Simulation summary

1. 1T-TiSe2, Cd(Ti) center, 1 out of 9: PET-OMat-S (machine-learned potential) (remark: doubtful: it includes the strain energy of another functional's geometry) substitution energy 3.61 eV
2. InBiS2 (space group C2/m), (010) surface, 9.3 Å film: DFT (LDA) (remark: doubtful) WF 4.82 eV
3. Fe3GaSi2 (space group P6/mmm, no. 191): DFT (r2SCAN) magnetic moment per atom 0.84 Bohr magnetons per atom
4. LiH2N (space group C2/c, no. 15), free-standing 2D crystal, 1 monolayer: MVS ionization potential 4.62 eV
5. rhombohedral bismuth selenide, substitutional iridium impurity at the bismuth site, site fraction 1/14: mBEEF (remark: doubtful: it includes the strain energy of another functional's geometry) substitution energy 1.20 eV
6. Sn2Si3Ge5 (space group Cm, no. 8), Ga(Si) center (site 1 of 3), 1 out of 9: DFT (r2SCAN) calculated widest gap in the density of states around EF 0.369 eV, calculated HOMO-LUMO gap 0.000 eV
7. RuFeIr4(110) surface (space group Pmmm, no. 47), slab thickness = 6.5 Å: HSE03 (remark: doubtful: it includes the strain energy of another functional's geometry) E_surf 2.38 J m-2
8. In3Ga4As2Sb5 (space group P1), neutral Sb vacancy (site 3 of 5), 28-atom cell: hybrid DFT (HSE06) calculated HOMO-LUMO gap 0.000 eV
9. Sr4Hf3ZrO12 (space group P-1, no. 2), K(Sr) center (site 2 of 2), 1 out of 8: r²SCAN+D3(BJ)-ATM calculated widest gap in the density of states around EF 4.522 eV, calculated HOMO-LUMO gap 0.000 eV
10. Sc2TeSe (space group P-6m2), neutral C interstitial, 48-atom cell: rVV10 average DOS within approximately ±0.4 eV of the Fermi level 0.710 states/eV per atom
11. Cd3SSe2 (space group P31m, no. 157): DFT (r2SCAN) calculated widest gap in the density of states around EF 1.190 eV, calculated HOMO-LUMO gap 1.190 eV
12. HfTaNb4N6 (space group P-6m2): hybrid DFT (HSE06) average DOS within approximately ±0.4 eV of the Fermi level 0.167 states/eV per atom
13. CaMgAu2 (space group P4/mmm), (110) surface, 4.8 Å film: hybrid DFT (HSE06) WF 3.10 eV
14. Lu2CCl2 (space group R-3m), sheet, 2 layers: HSE06+D3 mean NN distance 2.553 Å, height difference Δz between the highest and lowest atoms 15.30 Å, average spacing between adjacent layers 9.250 Å
15. Ca2Au3Bi (space group P6/mmm, no. 191), Mg(Ca) center (next to 12 Au and 2 Ca), 1 out of 12: hybrid DFT (HSE06) substitution energy 1.63 eV
16. TiW3 (space group Fm-3m, no. 225): DFT-PBEsol average DOS within approximately ±0.4 eV of the Fermi level 0.800 states/eV per atom
17. VCr2AlB4 (space group Pmmm, no. 47), O(i)× center, 32-atom host supercell: DFT (r2SCAN) average DOS within approximately ±0.4 eV of the Fermi level 0.335 states/eV per atom
18. Ti4CrCN4 (space group R3m, no. 160): hybrid DFT (HSE06) max. atomic spin moment ms 2.546 Bohr magnetons
19. Cr3MnGa2 (space group P4mm, no. 99), Al(Ga) center (next to 6 Cr, 4 Ga and 4 Mn), 1 out of 8: hybrid DFT (HSE06) (remark: doubtful: it includes the strain energy of another functional's geometry) substitution energy -0.46 eV
20. PbCd3Se2Te2 (space group Pm, no. 6), V(Te)× center (next to 4 Cd), 32 atoms per supercell, pure elements as reference: DFT-PBEsol formation energy E_f 2.48 eV
21. UIrSi3 (space group I4mm), (100) surface, 6.2 Å film: DFT-PBEsol WF 4.25 eV
22. Ca2Zn2As3 (space group P-1, no. 2), As(Ca)× center (10-fold site), 28 atoms per supercell, pure elements as reference: PET-OMAD-S (machine-learned potential) formation energy E_f 3.72 eV
23. Ba8Ca(101) surface (space group I4/mmm, no. 139), slab thickness = 11.2 Å: PET-MAD-S 1.6 (machine-learned potential) E_surf 0.36 J m-2
24. Ta2Te3, V(Ta)× center (11-fold site) in a sheet, 30-atom host supercell: DFT (r2SCAN) height difference Δz between the highest and lowest atoms 4.215 Å, mean outward NN displacement Δr around the defect 0.043 Å, maximum atomic displacement in the host lattice 0.352 Å
25. ZrNi3Ge2Si2 (space group Pm, no. 6), V(Ge)× center (10-fold site), 32-atom host supercell: DFT-PBEsol mean outward NN displacement Δr around the defect -0.032 Å, maximum atomic displacement in the host lattice 0.853 Å
26. In2Ga5Sb7 (space group P1), Te substituting for Sb (site 5 of 7), 1 in 14: hybrid DFT (HSE06) (remark: doubtful) substitution energy 0.46 eV
27. KLi2AsBr6(11-20) surface (space group R-3, no. 148), slab thickness = 13.4 Å: PBEsol+D3 E_vac − E_CBM 4.02 eV
28. Ti2Pt2Se5Te3 (space group P3m1, no. 156), I(Te) center (site 2 of 3), 1 out of 9: r²SCAN+D3(BJ) average DOS within approximately ±0.4 eV of the Fermi level 0.468 states/eV per atom, spin polarization near the Fermi level 9.34 %, total spin magnetic moment of the cell 0.425 Bohr magnetons, max. atomic spin moment ms 0.144 Bohr magnetons
29. Ni2Si (space group P-62m), (10-10) surface, 11.1 Å film: DFT (r2SCAN) calculated band gap 0.00 eV [measured: bulk Ni2Si (Pnma): band gap = 0 eV (metallic, no gap)]
30. Ti3AlO(110) surface (space group Cmcm, no. 63), slab thickness = 5.8 Å: WC (remark: doubtful: it includes the strain energy of another functional's geometry) E_surf 2.32 J m-2
31. Ti6Mo2AlCo3 (space group Cmmm): DFT (r2SCAN) magnetic moment per atom 0.09 Bohr magnetons per atom
32. Hf5Se4 (space group I4/m, no. 87): hybrid DFT (HSE06) (remark: doubtful: it includes the strain energy of another functional's geometry) formation energy from the elements -1.05 eV atom⁻¹